Simulation summary

LDA gives MgCs$_2$H$_4$ (I4/mmm) (-0.8% uniaxial strain along [100]) an energy relative to the unstrained cell of 0.174 meV/atom and a uniaxial stress, positive in tension of -0.317 GPa. PET-OMAD-S (machine-learned potential) gives cadmium diarsenide (I4$_1$22) (at 1.5 GPa) a bulk modulus of 48 GPa. r2SCAN predicts that barium gallate (P2$_1$) has a density of 5.121 g/cm³, a mean distance to the nearest neighbour of 1.956 Å, a lattice constant a of 5.387 Å, a lattice constant b of 9.259 Å, a lattice constant c of 8.869 Å and a β of the conventional cell of 92.27 °. MACE-MPA-0+D3(BJ) (machine-learned potential) gives ilmenite-type calcium metaplumbate (R$\bar{3}$) a lowest optical phonon at the zone centre (negative if imaginary) of 93.88 cm⁻¹.